{"formula": "Y6GaSe5", "sg": "C2/m, No. 12", "xc": "DFT-r2SCAN", "occupied Se 4p band center relative to the Fermi level [eV]": -4.99}
{"formula": "BaMg2Pd3", "sg": "P6/mmm", "xc": "DFT-r2SCAN", "real part ε1 of the complex permittivity for 633 nm light": -6.9, "imaginary part of the dielectric constant at a wavelength of 633 nm": 15}
{"formula": "palladium diantimonide (PdSb2)", "sg": "Pnnm, No. 58", "xc": "DFT-r2SCAN", "interband ε2 averaged over 800–2500 nm": 28}
{"formula": "Cu6TaNbTe8", "sg": "P-4m2, No. 115", "xc": "r²SCAN+rVV10", "density of states effective mass for electrons [m₀]": 1.2, "effective density of states for electrons at T = 300 K [per cm³]": 3.2e+19, "energy distance from the lowest conduction band to the next [eV]": 0.07, "mh* [m₀]": 0.56, "hole DOS effective mass [m₀]": 1.2, "Nv at 300 K [per cm³]": 3.2e+19}